Calculated properties

Q: What does r2SCAN give for an O atom (bonded to 2 In and 1 Ga; 3.56 Å from the defect) at an O vacancy (charge +2; the missing O was bonded to 2 In and 1 Ga; nearest metals In at 2.2 Å, In at 2.4 Å, Ga at 2.8 Å, Ga at 3.1 Å and Ga at 3.4 Å) in amorphous ternary oxide containing indium and gallium in a mole ratio of 1 to 1 (remark: such values missed their lab check; a learned potential made the glass; includes a lasting rearrangement of the glass)?
A: The electric quadrupole coupling constant C_Q of the O-17 nucleus is 5.09 MHz and the electric-field-gradient (EFG) asymmetry η is 0.40.

Q: What does HSE06 on r2SCAN geometries give for an O atom (bonded to 2 In and 1 Ga at 1.84 to 2.20 Å) in amorphous InGaZnO4 generated with a cooling rate of 270 K/ps (sample 2, generated by quenching, no defect introduced) (remark: such values missed their lab check; a learned potential made the glass)?
A: The electric quadrupole coupling constant C_Q of the O-17 nucleus is 5.64 MHz.

Task: estimate the LAK on r2SCAN geometries result for an O atom (bonded to 1 In and 3 Zn; 2.49 Å from the defect) at an O vacancy holding one H (charge -1; as H on metal; the missing O was bonded to 1 In and 3 Zn; nearest metals In at 1.9 Å, Zn at 1.9 Å, Zn at 2.3 Å, Zn at 2.4 Å and Zn at 3.6 Å) in amorphous In-Zn oxide (In:Zn = 1:2) (remark: such values missed their lab check; a learned potential made the glass; it may ionize in a larger cell; metals trap two of the electrons, and in HSE06 such forms are almost never as stable as charge +1).
Answer: electric quadrupole coupling constant C_Q of the O-17 nucleus 0.75 MHz

Q: What does LAK on r2SCAN geometries give for an O atom (bonded to 3 In and 1 Zn; 2.70 Å from the defect) at interstitial H (charge +1; as a hydroxyl; nearest metals Zn at 2.4 Å, In at 2.5 Å, Zn at 2.6 Å, In at 2.6 Å and In at 2.7 Å) in amorphous In-Zn oxide (In:Zn = 1:1) (remark: such values missed their lab check; a learned potential made the glass)?
A: The electric quadrupole coupling constant C_Q of the O-17 nucleus is -2.11 MHz.

Task: estimate the HSE06 on r2SCAN geometries result for an O atom (bonded to 3 Ga; 3.73 Å from the defect) at an O vacancy (charge +2; the missing O was bonded to 3 Ga; nearest metals Ga at 1.9 Å, Ga at 2.1 Å, Ga at 2.3 Å, Ga at 3.0 Å and Ga at 3.1 Å) in Ga2O3 (amorphous) (remark: such values missed their lab check; a learned potential made the glass; includes a lasting rearrangement of the glass).
Answer: electric quadrupole coupling constant C_Q of the O-17 nucleus 5.22 MHz

Task: estimate the r2SCAN with semicore states result for an O atom (bonded to 2 In and 1 Zn at 2.03 to 2.21 Å) in amorphous In-Ga-Zn oxide (In:Ga:Zn = 4:2:3) (defect-free, quenched sample 6) (remark: such values missed their lab check; a learned potential made the glass).
Answer: electric quadrupole coupling constant C_Q of the O-17 nucleus -3.55 MHz

Q: What does r2SCAN give for an O atom (bonded to 2 Ga and 2 Zn at 1.86 to 2.08 Å) in amorphous mixed oxide of indium, gallium and zinc in the atomic proportions 3:1:2 (sample 2, generated by quenching, no defect introduced) (remark: such values missed their lab check; a learned potential made the glass)?
A: The electric quadrupole coupling constant C_Q of the O-17 nucleus is -3.34 MHz and the electric-field-gradient (EFG) asymmetry η is 0.54.

Q: What does LAK on r2SCAN geometries give for an O atom (bonded to 2 Ga and 1 Zn; 3.80 Å from the defect) at interstitial H (charge -1; as H on metal; nearest metals Ga at 1.5 Å, Ga at 2.7 Å, In at 2.8 Å, Ga at 3.0 Å and Ga at 3.0 Å) in amorphous mixed oxide of indium, gallium and zinc in the atomic proportions 1:2:1 (remark: such values missed their lab check; a learned potential made the glass; usually not the lowest form at this charge; includes a lasting rearrangement of the glass)?
A: The electric quadrupole coupling constant C_Q of the O-17 nucleus is 5.31 MHz.

Q: What does r2SCAN with semicore states give for an O atom (bonded to 2 In and 1 Ga at 1.84 to 2.07 Å) in amorphous mixed oxide of indium, gallium and zinc in the atomic proportions 4:1:1 (sample 2, generated by quenching, no defect introduced) (remark: such values missed their lab check; a learned potential made the glass)?
A: The electric quadrupole coupling constant C_Q of the O-17 nucleus is 5.29 MHz.

Q: What does HSE06 on r2SCAN geometries give for an O atom (bonded to 4 In; 2.67 Å from the defect) at an O vacancy (charge 0; the missing O was bonded to 4 In; nearest metals In at 1.6 Å, In at 2.1 Å, In at 2.1 Å and In at 2.7 Å) in amorphous In2O3 (remark: such values missed their lab check; a learned potential made the glass; it may ionize in a larger cell)?
A: The electric quadrupole coupling constant C_Q of the O-17 nucleus is 3.03 MHz.

Q: What does HSE06 on r2SCAN geometries give for an O atom (bonded to 2 In and 2 Zn; 2.74 Å from the defect) at an O vacancy (charge +2; the missing O was bonded to 2 Ga and 1 Zn; nearest metals Ga at 1.7 Å, Zn at 1.9 Å, Ga at 1.9 Å, Zn at 3.3 Å and In at 3.3 Å) in amorphous In-Ga-Zn oxide (In:Ga:Zn = 1:1:2) (remark: such values missed their lab check; a learned potential made the glass; the structure isn't a minimum in HSE06; includes a lasting rearrangement of the glass)?
A: The electric quadrupole coupling constant C_Q of the O-17 nucleus is -1.66 MHz.

Task: estimate the HSE06 on r2SCAN geometries result for an O atom (bonded to 2 In and 1 Ga; 3.56 Å from the defect) at an O vacancy (charge +2; the missing O was bonded to 2 In and 2 Ga; nearest metals Ga at 2.0 Å, In at 2.4 Å, In at 3.0 Å, Ga at 3.1 Å and In at 3.3 Å) in amorphous ternary oxide containing indium and gallium in a mole ratio of 1 to 5 (remark: such values missed their lab check; a learned potential made the glass; includes a lasting rearrangement of the glass).
Answer: electric quadrupole coupling constant C_Q of the O-17 nucleus 6.22 MHz

Q: What does LAK on r2SCAN geometries give for an O atom (bonded to 2 Ga and 1 Zn; 3.61 Å from the defect) at an O vacancy (charge 0; the missing O was bonded to 2 In and 2 Zn; nearest metals In at 1.7 Å, Zn at 2.1 Å, In at 2.2 Å, Zn at 2.6 Å and Ga at 3.2 Å) in amorphous In-Ga-Zn oxide (In:Ga:Zn = 3:1:1) (remark: such values missed their lab check; a learned potential made the glass)?
A: The electric quadrupole coupling constant C_Q of the O-17 nucleus is 4.57 MHz.

Task: estimate the r2SCAN result for an O atom (bonded to 2 In and 2 Zn; 3.89 Å from the defect) at an O vacancy holding two H (charge +2; as one H on metal and a hydroxyl; the missing O was bonded to 4 In; nearest metals In at 2.0 Å, In at 2.3 Å, In at 2.4 Å, In at 2.7 Å and In at 3.6 Å) in amorphous mixed oxide of indium, gallium and zinc in the atomic proportions 2:1:1 (remark: such values missed their lab check; a learned potential made the glass).
Answer: electric quadrupole coupling constant C_Q of the O-17 nucleus 1.92 MHz and electric-field-gradient (EFG) asymmetry η 0.38

Task: estimate the r2SCAN result for an O atom (bonded to 1 In and 3 Zn; to 4 Zn without the defect; 2.57 Å from the defect) at an O vacancy (charge +2; the missing O was bonded to 1 In and 3 Zn; nearest metals Zn at 1.7 Å, In at 2.0 Å, Zn at 2.6 Å, Zn at 3.1 Å and Zn at 3.2 Å) in amorphous ternary oxide containing indium and zinc in a mole ratio of 1 to 3 (remark: such values missed their lab check; a learned potential made the glass; the sign means little, as η is near 1).
Answer: electric quadrupole coupling constant C_Q of the O-17 nucleus 2.62 MHz and electric-field-gradient (EFG) asymmetry η 0.98

Q: What does r2SCAN give for an O atom (bonded to 3 In and 1 Zn; 2.40 Å from the defect) at interstitial H (charge -1; as H on metal; nearest metals Zn at 1.6 Å, Zn at 1.7 Å, In at 2.7 Å, In at 3.4 Å and Ga at 3.6 Å) in amorphous mixed oxide of indium, gallium and zinc in the atomic proportions 5:1:6 (remark: such values missed their lab check; a learned potential made the glass; usually not the lowest form at this charge; includes a lasting rearrangement of the glass)?
A: The electric quadrupole coupling constant C_Q of the O-17 nucleus is 2.68 MHz and the electric-field-gradient (EFG) asymmetry η is 0.53.